Simulation summary

According to r²SCAN, a (104)-oriented surface of tetragonal Cu2S (P43212, tetragonal) has an E_surf of 0.48 J m⁻².
According to r2SCAN+rVV10, AgCu2AsTe4 (I-4) has a cell volume per atom of 27.6 Å3/atom.
According to r²SCAN, trigonal Y3As2Te (P-3m1, trigonal) has a modulus of elasticity in shear of 50 GPa and a Young's modulus of elasticity of 123 GPa.
According to r2SCAN+D4, rhombohedral As3Te4 (R-3m, rhombohedral) has a cell volume per atom of 26.9 Å3/atom.
At the HSE06+D3 level, As4Se3 (Pnma) shows a formation enthalpy of -0.03 eV atom⁻¹.
According to r²SCAN, cubic Na2Sr6Ni (Fm-3m, cubic) has a computed band-gap energy of 0.00 eV.
According to r2SCAN+rVV10, a (10-17)-oriented surface of rhombohedral Pb2SeS (R-3m, rhombohedral) has an E_surf of 0.46 J m⁻².
At the r2SCAN+rVV10 level, monoclinic V2TeSe3 (Pm, monoclinic) shows a formation enthalpy of -0.77 eV atom⁻¹.